Within transition-state theory on rev-vdW-DF2//r2SCAN+rVV10, the reaction SiH2I2 → SiH2I* + I* at a full inhibitor layer of aniline (bound by aniline → C6H6N* + ½ H2; 5.4 per nm²) on clean Cu(111) (surface cell area 1.48 nm², p = 10 Pa) (remark: not checked against measurements; from a constrained structure, not a true saddle; the final products' energy is unknown; with estimated vibrations) is found to have a lg(r_net / s⁻¹) per site, competing pathways excluded, T = 250 °C of -29.4, a lg(r_net / s⁻¹) per site, competing pathways excluded, T = 400 °C of -22.7 and a lg(r_net / s⁻¹) per site, competing pathways excluded, T = 550 °C of -18.3.
Within ωB97M-V//PBE0-D3(BJ), the gas-phase reaction Ni(MeCp)2 + HF → Ni(MeCp)F + MeCpH (remark: not checked against measurements; unsure, as CCSD(T) disagrees) is found to have an enthalpy of reaction at 298 K of 54.9 kJ mol⁻¹, a Gibbs free energy of reaction at 298 K and 1 bar of 42 kJ mol⁻¹, a Gibbs free energy of reaction at 500 K and 1 bar of 33 kJ mol⁻¹ and a Gibbs free energy of reaction at 700 K and 1 bar of 26 kJ mol⁻¹.
Within rev-vdW-DF2//r2SCAN+rVV10, the reaction O-H* + HfCp2Cl2 → O-Hf(C5H5)2Cl* + HCl (HfCp2Cl2 = dichlorobis(cyclopentadienyl)hafnium) at a full inhibitor layer of (dimethylamino)trimethylsilane (bound by SiMe3(NMe2) + H* → SiC3H9* + C2H7N; 2.5 per nm²) on a-HfO2 (6.7 OH/nm²) (1.19 nm² periodic slab model) (remark: not checked against measurements; one patch of a glass that a learned potential made) is found to have an apparent activation energy relative to the separated reactants of 1.29 eV, an activation barrier relative to the adsorbed state of 1.96 eV, a ΔE‡ shift of the TS level by the inhibitor (inhibited − uninhibited, best site on each) of 1.64 eV and a reaction energy from the separated reactants to the separated products of 1.81 eV.
MoO2Cl2 adsorbed on a full inhibitor layer of 2,2,6,6-tetramethyl-3,5-heptanedione (enol) (bound by Hthd + OH* → C11H19O2* + H2O; 1.4 per nm²), less one molecule per cell, on a-SiO2 (4.1 OH/nm²) (1.45 nm² periodic slab model) was studied in optB88-vdW//r2SCAN+rVV10 (remark: not checked against measurements; one patch of a glass that a learned potential made; the slab has a lower form), where its energy of molecular adsorption, with negative values meaning bound equals -0.96 eV.
Within r2SCAN ΔSCF on r2SCAN+rVV10 geometries, a surface Al atom (bonded to F and 3 O, and to N of the adsorbate; 1.5 Å below the adsorbate-free surface's top heavy atom) beside intact adsorbed SiH3(NiPr2) on non-crystalline Al2O3 carrying 7.2 fluorine atoms per nm² of surface (coverage 0.90 × 10¹⁴ cm⁻²) (remark: its lab check passed, but had no case like this; one small patch, and a learned potential made the glass; the surface is metastable, as it has a lower form; its calibration, in a metal, may not carry over; a bond of the surface opens) is found to have an Al 2p3/2 BE (vs. E_vac of the adsorbate-free surface, one-point calibration to experiment) of 81.90 eV.
Within HSE06 on r2SCAN+rVV10 geometries, tetragonal (P42/nmc) Hf0.5Zr0.5O2 with Sn on 18.8% of the cation sites (stress-free, one quasi-random Hf13Zr13Sn6O64 cell) (remark: not checked against measurements) is found to have a HOMO energy relative to the polar Pca2_1 phase, anion-aligned of -0.10 eV and a conduction band minimum relative to that of the polar Pca21 phase (aligned at the anions) of 0.20 eV.
Within RPBE//r2SCAN+rVV10, the removal of one surface atom as H2O(g) on initially bare monoclinic ZrO2 (-111) surface at a HBr coverage of 10.5 nm⁻² (in-plane supercell area: 1.33 nm2) (remark: not checked against measurements; a rebuilt layer, which a real surface needn't reach; an upper bound) is found to have an energy of removal at the most favourable site found, using surface ligands where any are needed of 0.62 eV.
Within RPBE//rev-vdW-DF2, the reaction Rh(CH2CHCH2)(CO)2* → Rh(CH2CHCH)(CO)2* + H* on Rh(211) is found to have an intrinsic activation energy of the surface step, from the adsorbed reactant of 0.44 eV and a transition-state energy relative to the gas-phase reactant of -1.86 eV.
Within transition-state theory on rev-vdW-DF2//r2SCAN+rVV10, the reaction O-H* + Ru(tmm)(CO)3 → O-Ru(CO)3(tmm·H)* (Ru(tmm)(CO)3 = tricarbonyl(trimethylenemethane)ruthenium) at a full inhibitor layer of acetylacetone (enol) (bound by Hacac + OH* → C5H7O2* + H2O; 2.8 per nm²), less one molecule per cell, on native cobalt oxide, modelled as wurtzite CoO(0001) with 5.7 bridging OH/nm² (surface cell area 1.40 nm², p = 10 Pa) (remark: not checked against measurements; from a constrained structure, not a true saddle; the true top may be higher; this method nearly closes the oxide's gap; with estimated vibrations) is found to have a log10 of the rate constant from the adsorbed state in s⁻¹ at 250 °C of -2.9.
Within B2GP-PLYP-D3(BJ)//ωB97X-D3(BJ), the ionizing electron–Sn(SiCl3)Cl3 collision producing SnCl3 + SiCl3⁺ + 2e in the gas phase (remark: not checked against measurements) is found to have a 0 K thermochemical threshold energy of 10.49 eV.
Within LAK on r2SCAN geometries, an O atom (bonded to 1 In and 2 Zn; 2.76 Å from the defect) at interstitial H (charge +1; as a hydroxyl; nearest metals Ga at 2.3 Å, Zn at 2.5 Å, In at 2.6 Å, In at 2.9 Å and Ga at 2.9 Å) in amorphous oxide with a metal composition of In:Ga:Zn = 1:3:6 (remark: such values missed their lab check; a learned potential made the glass) is found to have an electric quadrupole coupling constant C_Q of the O-17 nucleus of 5.32 MHz.
Within LAK on r2SCAN geometries, an O atom (bonded to 2 In and 1 Ga at 1.82 to 2.19 Å) in InGaZnO4 in a low-density amorphous state at 5.24 g/cm³ (sample 6, generated by quenching, no defect introduced) (remark: such values missed their lab check; a learned potential made the glass) is found to have an electric quadrupole coupling constant C_Q of the O-17 nucleus of 3.21 MHz.
an isolated system of one neutral beryllium atom and one neutral tin atom (head-on approach along the lowest potential curve found, at the stated c.m. energy) was studied in scalar-relativistic LDA (remark: not checked against measurements), where its closest-approach distance at 1 eV equals 1.710 Å, its closest-approach distance at 3 eV equals 1.593 Å, its closest-approach distance at 10 eV equals 1.361 Å, its closest-approach distance at 30 eV equals 1.080 Å, its closest-approach distance at 100 eV equals 0.799 Å and its closest-approach distance at 300 eV equals 0.580 Å.
Within r2SCAN+rVV10, NMe3 adsorbed on a free monolayer of MoS2 (not dissociated, surface concentration 0.72E14 cm-2) is found to have a minimum non-bonding separation of adsorbate N from surface S of 3.28 Å.
the decomposition of adsorbed C5H5 to adsorbed cyclo[CCHCHCHCH] and adsorbed H over Al/Rh-terminated RhAl(110) was studied in r2SCAN+rVV10//rev-vdW-DF2 (remark: the same calculation in rev-vdW-DF2 missed its lab check), where its intrinsic activation energy of the surface step, from the adsorbed reactant equals 0.98 eV.
Within r2SCAN+rVV10, the anatase polymorph of TiO2 with 1 O-site vacancy and substitution of 2 Ti by Er per 8 formula units (lowest-energy config. found, stress σ = 0) (remark: this method missed its lab check; the anatase cell is probably only metastable; the anatase cell is partly reconstructed; these methods wrongly put other TiO2 phases below rutile) is found to have a total energy referenced to the rutile polymorph of -63.7 meV per formula unit.
the abstraction reaction ZrCl4 + H → ZrCl3 + HCl in the gas phase was studied in PW6B95-D3(BJ)//ωB97X-D3(BJ) (remark: the same calculation in ωB97M-V missed its lab check on transition metals' reaction enthalpies), where its ΔH_rxn at 298 K equals 47.2 kJ mol⁻¹.
the gas-phase ion-pair formation e⁻ + AlMe3(PH3) → AlMe3⁻ + PH3⁺ + e⁻ was studied in ωB97M-V//ωB97X-D3(BJ) (remark: not checked against measurements), where its 0 K thermochemical threshold energy equals 10.40 eV.
the gas-phase reaction WOF4(NCMe) → WOF4 + MeCN (NCMe: acetonitrile) was studied in a collision-limit estimate on ωB97M(2)//PBE0-D3(BJ) (remark: not checked against measurements), where its log10(k∞,max/s⁻¹) at 200 °C equals 7.8, its log10(k∞,max/s⁻¹) at 300 °C equals 9.3 and its log10(k∞,max/s⁻¹) at 400 °C equals 10.3.
Within r2SCAN-D4//ωB97X-D3(BJ), the gas-phase DEA channel Ir(CO)2(NO) + e⁻ → Ir(CO)2 + NO⁻ (remark: not checked against measurements) is found to have a 0 K thermochemical threshold energy of 2.30 eV.
a freestanding (001) film of orthorhombic TiO2 (brookite, space group Pbca) with a thickness of 6 cation layers (indexed in a 9.2 × 5.4 × 5.1 Å basis, double-sided H2O adsorption, 7 per side per 50 Å² cell) was studied in PBEsol on r2SCAN+rVV10 geometries (remark: not checked against measurements; these methods wrongly put other TiO2 phases below rutile), where its E − E(bulk P42/mnm rutile + free H2O) at 0 K equals -301.1 meV per cation and its E_bulk(parent crystal) − E_bulk(rutile, P42/mnm) equals -41.9 meV per cation.
gaseous MoF3(NH2) (name: amidotrifluoromolybdenum) was studied in ωB97M-V without VV10//ωB97X-D3(BJ), where its permanent electric dipole moment equals 3.11 D.
Within RPBE on r2SCAN+rVV10 geometries, one Sn atom on free-standing monolayer h-BN with a six-atom hole (one ring) whose 6 rim atoms each carry one H (remark: not checked against measurements; assumes that the spin changes freely) is found to have an energy barrier for passing through the monolayer from the landing site of 1.00 eV.
Within detailed balance with unit sticking on optB88-vdW//rev-vdW-DF2, NH3 adsorbed on Ir(111) (remark: the same calculation in rev-vdW-DF2 missed its lab check on binding energies) is found to have a lg(k_des/s⁻¹) at T = 200 °C of 3.1, a lg(k_des/s⁻¹) at T = 300 °C of 5.2 and a lg(k_des/s⁻¹) at T = 400 °C of 6.7.